one P atom on free-standing monolayer h-BN with a six-atom hole (one ring) whose 6 rim atoms each carry one H / r2SCAN+rVV10 (remark: not checked against measurements) / further energy gain over its best ordinary site (at a site where it displaces an atom of the sheet, at coarser settings): 1.28 eV
amorphous In-Zn oxide (In:Zn = 5:1), In atom (with a share of the trapped electrons; neighbours O at 2.19, 2.24, 2.40 and 2.50 Å; nearest metal Zn at 2.62 Å; 1.8 Å from the defect) at an O vacancy with one H 2.8 Å away (charge -1; as H on metal; the missing O was bonded to 2 In and 1 Zn; the metals nearest to the vacant site are In at 1.8 Å, Zn at 1.9 Å, In at 2.5 Å, Zn at 2.7 Å and In at 3.6 Å) / HSE06 ΔSCF on r2SCAN geometries (remark: not checked against measurements; a learned potential made the glass; it may ionize in a larger cell; metals trap two of the electrons, and in HSE06 such forms are almost never as stable as charge +1; without the cell's charged background, about 0.2 eV higher per unit of positive charge) / ΔBE(In 3d) relative to the In mean in the defect-free film: -0.67 eV
NiAl (nickel monoaluminide) (Pm3̄m), Y impurity, rich limits set by the pure elements or spontaneous vacancies, ignoring other compounds / r²SCAN (remark: this method missed its lab check; may not be converged with the cell's size; this route is in doubt) / Q (V_Ni mechanism, equilibrium, Ni-rich, from the most stable site): 6.36 eV / equilibrium activation energy for diffusion by the Ni vacancy mechanism, relative to its most stable site (Al-rich limit): 3.18 eV
amorphous InGaZnO_x (In/Ga/Zn molar ratio 1/4/1), O atom (bonded to 2 In, 1 Ga and 1 Zn; 3.88 Å from the defect) at an O vacancy holding two H (charge 0; as two H on metals; the missing O was bonded to 3 Ga and 1 Zn; nearest metals Ga at 1.7 Å, Ga at 2.0 Å, Ga at 2.4 Å, Zn at 2.7 Å and Ga at 3.5 Å) / r²SCAN (remark: not checked against measurements; a learned potential made the glass; with the core hole its sign may differ) / initial-state O 1s core-level binding energy shift relative to the O average in the defect-free film: -0.18 eV / initial-state contribution to the O 1s binding energy shift, referenced to the same atom with no defect present: -0.01 eV